formula	space group	system	method	remark	result
As₂Te₅	C2/m, monoclinic	(100) plane strained biaxially by +2%	HSE06+D3(BJ)	-	calculated band gap 0.00 eV
Ta₃Ti₂W₃	Immm, orthorhombic	ε_[001] = +0.8%, uniaxial	PET-MAD-S 1.6 (machine-learned potential)	-	volume 17.0 Å³ per atom
ZnSnBi₂	Fm3̄m, cubic	-	MACE-MPA-0 (machine-learned potential)	without LO-TO splitting	highest zone-center phonon frequency 76 cm⁻¹
CoNi8	I4/mmm	-	HISS	-	net magnetic moment 0.92 μB per atom